{"formula": "orthorhombic ordered Zr0.5Ti0.5O2", "sg": "Cmmm, #65", "case": "uniaxial strain ε = +1.5% along [010]", "xc": "PET-OMAD-S (machine-learned potential)", "mean atomic volume [A^3/atom]": 11.6}
{"formula": "trigonal GaAl2Bi3", "sg": "P3m1, #156", "xc": "PET-MAD-S 1.6 (machine-learned potential)", "frequency of the lowest Γ-point optical mode (negative values denote imaginary frequencies) [1/cm]": 31.83}
{"formula": "cubic yttrium nitride", "sg": "Fm-3m, #225", "case": "in the ScN lattice", "xc": "DFT-LDA", "calculated band-gap energy [eV]": 0.00}
{"formula": "rhombohedral TiNbCo4Al2", "sg": "R-3m, #166", "xc": "DFT (PBE)", "DOS within ~0.2 eV of E_F [states/eV per atom]": 0.443, "degree of spin polarisation around E_F [%]": 93.25, "maximum local spin moment [μ_B]": 0.886}